Calculated properties

| formula | symmetry | system | expt. | functional | result |
|---|---|---|---|---|---|
| Ru3PtNi2 | P3m1 | - | - | AM05 | ΔEf 0.06 eV per atom |
| Cd2SSe | I-42d | - | - | r2SCAN meta-GGA | density ρ 5.140 g/cc; avg. NN distance rNN 2.578 Å; a-axis lattice constant 6.011 Å; length of lattice vector c 12.01 Å; shortest Cd–X distance (X any atom) 2.553 Å |
| Bi2GeO5 | Cmc2_1 | (001)-plane biaxial strain: +2% | Bi2GeO5 (orthorhombic, Cmc21): optical gap 3.35 eV (powder, nanostructure, from absorption edge near 370 nm, nanosheet microflowers, UV-vis diffuse reflectance) | HSE06 hybrid DFT | computed Eg (direct) 3.856 eV |
| SrMgAuSiGe | C222_1 | - | - | r2SCAN+SOC | near-Fermi-level density of states (DOS, window half-width ≈ 0.4 eV) 0.229 states/eV per atom; SrMgAuSi2–SrMgAuGe2 mixing energy (I-4m2 endmembers as reference) -2.582 meV atom⁻¹ |